DFT results

Formula & Space group & experiment & Theory & Result \\
\hline
tetragonal sodium tantalate & P4/mbm & NaTaO3 (Pnma): density 7.127 g/cm³ (single crystal) & r2SCAN & ρ 7.05 g/cc; E$_{hull}$ (compound itself excluded from the hull) 8 meV atom⁻¹; cohesive energy per atom 6.40 eV per atom \\
Pd$_2$BaLi$_6$ & P6/mmm & - & r2SCAN & ρ 3.65 g/cc; E$_{hull}$ (compound itself excluded from the hull) 80 meV atom⁻¹; cohesive energy per atom 2.37 eV per atom; total density of states (TDOS) at E$_F$ 0.42 per eV per atom \\
Al$_5$Ni$_2$Zr & I4/mmm & - & r2SCAN & ρ 4.93 g/cc; E$_{hull}$ (compound itself excluded from the hull) 3 meV atom⁻¹; cohesive energy per atom 4.74 eV per atom; total density of states (TDOS) at E$_F$ 0.29 per eV per atom \\
Au$_2$LaLiP$_2$ & P$\bar{3}$m1 & - & r2SCAN & ρ 8.68 g/cc; E$_{hull}$ (compound itself excluded from the hull) 16 meV atom⁻¹; cohesive energy per atom 4.08 eV per atom; total density of states (TDOS) at E$_F$ 0.07 per eV per atom \\
SnNaP & R3m & - & r2SCAN & ρ 3.68 g/cc; E$_{hull}$ (compound itself excluded from the hull) 25 meV atom⁻¹ \\
Pd$_7$YAs$_2$ & I4/mmm & - & r2SCAN & ρ 9.64 g/cc; E$_{hull}$ (compound itself excluded from the hull) 23 meV atom⁻¹; cohesive energy per atom 4.46 eV per atom; total density of states (TDOS) at E$_F$ 0.46 per eV per atom \\
MgCaSi$_2$P$_4$ & I$\bar{4}$ & - & r2SCAN & ρ 2.39 g/cc; E$_{hull}$ (compound itself excluded from the hull) 65 meV atom⁻¹; cohesive energy per atom 3.94 eV per atom \\
ZrLiCsTe$_3$ & Cmcm & - & r2SCAN & ρ 5.01 g/cc; E$_{hull}$ (compound itself excluded from the hull) 8 meV atom⁻¹; cohesive energy per atom 3.67 eV per atom \\
layered antiperovskite Na$_4$OI$_2$ & - & - & r2SCAN & ρ 3.50 g/cc; E$_{hull}$ (compound itself excluded from the hull) -7 meV atom⁻¹; cohesive energy per atom 2.84 eV per atom \\
KNbO$_3$ (potassium niobate) & P6$_3$/mmc & KNbO3 (orthorhombic, Amm2): density 4.621 g/cm³ (single crystal) & r2SCAN & ρ 4.37 g/cc; E$_{hull}$ (compound itself excluded from the hull) 59 meV atom⁻¹; cohesive energy per atom 5.88 eV per atom \\
NaRbSiO$_3$ & Cc & - & r2SCAN & ρ 3.38 g/cc; cohesive energy per atom 5.00 eV per atom \\
Li5Mg7Au4 & P-43m & - & r2SCAN & ρ 5.98 g/cc; E$_{hull}$ (compound itself excluded from the hull) 2 meV atom⁻¹; cohesive energy per atom 2.57 eV per atom; total density of states (TDOS) at E$_F$ 0.31 per eV per atom \\
Ti2V3Ga3 & I4/m & - & r2SCAN & ρ 6.32 g/cc; cohesive energy per atom 4.37 eV per atom; total density of states (TDOS) at E$_F$ 0.64 per eV per atom \\
RhLaC$_2$ & Amm2 & - & r2SCAN & ρ 7.33 g/cc; E$_{hull}$ (compound itself excluded from the hull) 22 meV atom⁻¹; cohesive energy per atom 6.58 eV per atom; total density of states (TDOS) at E$_F$ 0.15 per eV per atom \\
rock-salt cesium hydride & Fm$\bar{3}$m & density 3.4 g/cm³ (B1), cohesive energy 82 kcal/mol & r2SCAN & ρ 3.43 g/cc; E$_{hull}$ (compound itself excluded from the hull) -69 meV atom⁻¹; cohesive energy per atom 1.77 eV per atom \\
PbK & R$\bar{3}$m & - & r2SCAN+rVV10 & ρ 5.35 g/cc; E$_{hull}$ (compound itself excluded from the hull) 221 meV atom⁻¹; cohesive energy per atom 2.14 eV per atom; total density of states (TDOS) at E$_F$ 0.09 per eV per atom \\
SbSBr (antimony sulfobromide) & Pnma & density 4.94 g/cm³ (298 K, X-ray) & r2SCAN+D4 & ρ 4.76 g/cc; E$_{hull}$ (compound itself excluded from the hull) -40 meV atom⁻¹ \\
VCO4 & Cmm2 & - & r2SCAN+D4 & ρ 2.62 g/cc; E$_{hull}$ (compound itself excluded from the hull) 139 meV atom⁻¹ \\
BiInO3 & Pnma & - & r2SCAN & ρ 8.99 g/cc; E$_{hull}$ (compound itself excluded from the hull) 36 meV atom⁻¹; cohesive energy per atom 4.17 eV per atom \\
CaRb$_2$H$_4$ & I4/mmm & - & r2SCAN & ρ 2.41 g/cc; E$_{hull}$ (compound itself excluded from the hull) 4 meV atom⁻¹; cohesive energy per atom 2.28 eV per atom \\
CuLi$_2$Ge & F$\bar{4}$3m & - & r2SCAN & ρ 4.83 g/cc; E$_{hull}$ (compound itself excluded from the hull) -24 meV atom⁻¹; cohesive energy per atom 3.06 eV per atom; total density of states (TDOS) at E$_F$ 0.25 per eV per atom \\
Cu$_3$NaO$_2$ & R$\bar{3}$m & - & r2SCAN & ρ 4.69 g/cc \\
Cs2TeO4 & C2/m & - & r2SCAN & ρ 4.54 g/cc; E$_{hull}$ (compound itself excluded from the hull) 6 meV atom⁻¹; cohesive energy per atom 3.67 eV per atom \\
Th$_2$Sb$_2$AsSe & P4mm & - & PBEsol & ρ 9.27 g/cc; total density of states (TDOS) at E$_F$ 0.27 per eV per atom \\
Na2ThSb2 & P-3m1 & - & r2SCAN+rVV10 & ρ 5.53 g/cc; E$_{hull}$ (compound itself excluded from the hull) 30 meV atom⁻¹; cohesive energy per atom 3.63 eV per atom \\
matlockite-type bismuth oxyiodide & - & density 7.92 g/cm³ (tetragonal, 298 K) & r2SCAN+rVV10 & ρ 7.94 g/cc; E$_{hull}$ (compound itself excluded from the hull) -45 meV atom⁻¹; cohesive energy per atom 3.38 eV per atom \\
AsTe$_4$I & P3m1 & - & r2SCAN+rVV10 & ρ 5.98 g/cc; E$_{hull}$ (compound itself excluded from the hull) 51 meV atom⁻¹; cohesive energy per atom 2.43 eV per atom \\
Ti$_2$Li$_2$CO$_2$ & P$\bar{3}$m1 & - & r2SCAN & ρ 3.97 g/cc; cohesive energy per atom 5.49 eV per atom; total density of states (TDOS) at E$_F$ 0.261 per eV per atom \\
CrSeBr (chromium selenide bromide) & Pmmn & - & r2SCAN & ρ 4.64 g/cc; E$_{hull}$ (compound itself excluded from the hull) -8 meV atom⁻¹; cohesive energy per atom 3.40 eV per atom \\
InTlCl$_2$ & Pmmn & - & r2SCAN+rVV10 & ρ 5.57 g/cc; E$_{hull}$ (compound itself excluded from the hull) 38 meV atom⁻¹; cohesive energy per atom 3.00 eV per atom \\
NiLiNaF$_6$ & P312 & - & r2SCAN+U & ρ 3.24 g/cc \\
YMg2Pt & Fm-3m & - & r2SCAN & ρ 7.14 g/cc; E$_{hull}$ (compound itself excluded from the hull) 278 meV atom⁻¹; cohesive energy per atom 3.79 eV per atom; total density of states (TDOS) at E$_F$ 0.51 per eV per atom \\